{"compound": "GaZn4Pt5 (101)", "space_group": "#123", "system": "11.2-Å-thick slab", "method": "DFT-r2SCAN", "work function φ [eV]": 4.76}
{"compound": "NbBiO4", "space_group": "#2", "system": "substitutional Hf on the Nb site (site 2 of 2), 1 in every 4 substituted", "method": "DFT-PBEsol", "remark": "doubtful: the moment doesn't fit the electron count, so bands are partly filled on this k-mesh", "total magnetization of the cell [Bohr magnetons]": 0.833, "largest local magnetic moment (spin contribution) [Bohr magnetons]": 0.129}
{"compound": "Pt4Zr3Si4", "space_group": "#12", "system": "substitutional Bi on the Si site (next to 6 Pt and 3 Zr), 1 in every 12 substituted", "method": "AM05", "near-Fermi-level density of states (DOS, window half-width ≈ 0.4 eV) [states/eV per atom]": 0.394}
{"compound": "WMoS3Se", "space_group": "C2/m", "system": "sheet, 1 layer", "method": "r²SCAN+D3(BJ)", "remark": "doubtful", "VBM depth below vacuum [eV]": 5.67}
{"compound": "BiInTe2", "space_group": "#160", "method": "SevenNet-0 (machine-learned potential)", "compression modulus [GPa]": 28}
{"compound": "In2Mg6N", "space_group": "#123", "system": "neutral Ne interstitial defect, vs. pure elements, 36 atoms/cell", "method": "DFT-r2SCAN", "ΔE_f [eV]": 2.66}
{"compound": "sphalerite ZnTe", "system": "substitutional Cl on the Te site, doped with 12.5% chlorine", "method": "r²SCAN+rVV10", "calculated maximum bandgap in the neighbourhood of the Fermi energy [eV]": 0.913, "calculated energy of the lowest unoccupied state relative to the highest occupied state [eV]": 0.000, "experiment": "undoped ZnTe (sphalerite, F-43m): band gap = 2.2 eV"}
{"compound": "Cu6Ni6La", "space_group": "#12", "system": "neutral vacant Cu site (site 2 of 3), vs. pure elements, 26 atoms/cell", "method": "SevenNet-l3i5 (machine-learned potential)", "ΔE_f [eV]": 0.96}
{"compound": "MgRh2Bi4", "space_group": "R-3m", "system": "(10-11) surface, 11.6 Å film", "method": "DFT-HSE06", "remark": "doubtful: it includes the strain energy of another functional's geometry", "surface formation energy [J m⁻²]": 0.71}
{"compound": "layered perovskite VSr2O4", "system": "substitutional Sb on the vanadium site, 1 in every 5 substituted", "method": "DFT-r2SCAN", "lattice constant a [Å]": 3.854, "lattice parameter c [Å]": 12.68, "average distance from the impurity site to the 6 nearest atoms [Å]": 1.962, "volume change per atom [%]": 2.936}
{"compound": "MgSc4AgZn2", "space_group": "C2/m", "method": "BEEF-vdW", "near-Fermi-level density of states (DOS, window half-width ≈ 0.4 eV) [states/eV per atom]": 0.973}
{"compound": "In2Al5P2As5", "space_group": "Cm", "system": "neutral As vacancy (site 4 of 5), 42-atom cell", "method": "SOGGA", "remark": "doubtful", "total magnetization of the cell [Bohr magnetons]": 0.496, "largest local magnetic moment (spin contribution) [Bohr magnetons]": 0.033}